First-principles data

At the a collision-limit estimate on CCSD(T)//PBE0-D3(BJ) level, the gas-phase reaction WCl3 → WCl2 + Cl (remark: not checked against measurements; a ground state's spin is unsure) shows a log10 of an upper bound on the high-pressure rate constant in s⁻¹ (200 °C) of -29.5, a log10 of an upper bound on the high-pressure rate constant in s⁻¹ (300 °C) of -21.4 and a log10 of an upper bound on the high-pressure rate constant in s⁻¹ (400 °C) of -15.7.
According to a collision-limit estimate on ωB97M(2)//PBE0-D3(BJ), the gas-phase reaction GaCl3(AsH3) → GaCl3 + AsH3 (remark: not checked against measurements) has a log10 of an upper bound on the high-pressure rate constant in s⁻¹ (200 °C) of 11.2, a log10 of an upper bound on the high-pressure rate constant in s⁻¹ (300 °C) of 12.2 and a log10 of an upper bound on the high-pressure rate constant in s⁻¹ (400 °C) of 12.9.
At the a collision-limit estimate on ωB97M-V//PBE0-D3(BJ) level, the gas-phase reaction ScCl3(py) → ScCl3 + pyridine (py: pyridine) (remark: not checked against measurements) shows a log10 of an upper bound on the high-pressure rate constant in s⁻¹ (200 °C) of -1.0, a log10 of an upper bound on the high-pressure rate constant in s⁻¹ (300 °C) of 2.2 and a log10 of an upper bound on the high-pressure rate constant in s⁻¹ (400 °C) of 4.5.
At the a collision-limit estimate on ωB97M(2)//PBE0-D3(BJ) level, the gas-phase reaction TaF2(OH)3 → TaF2(OH)2 + OH (remark: not checked against measurements) shows a log10 of an upper bound on the high-pressure rate constant in s⁻¹ (200 °C) of -34.8, a log10 of an upper bound on the high-pressure rate constant in s⁻¹ (300 °C) of -25.5 and a log10 of an upper bound on the high-pressure rate constant in s⁻¹ (400 °C) of -19.0.
According to a collision-limit estimate on PBE0-D3(BJ), the gas-phase reaction Sn(Me-amd)2 → Sn(Me-amd) + Me-amd (Me-amd: N,N'-dimethylacetamidinato) (remark: not checked against measurements) has a log10 of an upper bound on the high-pressure rate constant in s⁻¹ (200 °C) of -11.9, a log10 of an upper bound on the high-pressure rate constant in s⁻¹ (300 °C) of -6.3 and a log10 of an upper bound on the high-pressure rate constant in s⁻¹ (400 °C) of -2.3.
At the a collision-limit estimate on ωB97M-V//PBE0-D3(BJ) level, the gas-phase reaction Zr(OH)(OMe)3 → Zr(OH)(OMe)2 + OMe (remark: not checked against measurements) shows a log10 of an upper bound on the high-pressure rate constant in s⁻¹ (200 °C) of -32.3, a log10 of an upper bound on the high-pressure rate constant in s⁻¹ (300 °C) of -23.3 and a log10 of an upper bound on the high-pressure rate constant in s⁻¹ (400 °C) of -16.9.
At the a collision-limit estimate on CCSD(T)//PBE0-D3(BJ) level, the gas-phase reaction TiCl3(SMe) → TiCl3 + SMe (remark: not checked against measurements) shows a log10 of an upper bound on the high-pressure rate constant in s⁻¹ (200 °C) of -12.1, a log10 of an upper bound on the high-pressure rate constant in s⁻¹ (300 °C) of -6.9 and a log10 of an upper bound on the high-pressure rate constant in s⁻¹ (400 °C) of -3.3.
According to a collision-limit estimate on PBE0-D3(BJ), the gas-phase reaction YCp2(vinyl) → YCp2 + vinyl (remark: not checked against measurements) has a log10 of an upper bound on the high-pressure rate constant in s⁻¹ (200 °C) of -17.5, a log10 of an upper bound on the high-pressure rate constant in s⁻¹ (300 °C) of -11.1 and a log10 of an upper bound on the high-pressure rate constant in s⁻¹ (400 °C) of -6.7.